## amorphous Ga-Zn-O with Ga:Zn = 1:5, Zn atom (bonded to 4 O and 1 H; to 5 O without the defect; 1.80 Å from the defect) at interstitial H (charge -1; as H on metal; nearest metals Zn at 1.7 Å, Zn at 1.8 Å, Zn at 2.9 Å, Zn at 3.0 Å and Ga at 3.1 Å)
r²SCAN results
remark: such values missed their lab check; a learned potential made the glass; usually not the lowest form at this charge
nuclear quadrupole coupling constant C_Q of ⁶⁷Zn: -22.4 MHz
quadrupolar asymmetry: 0.33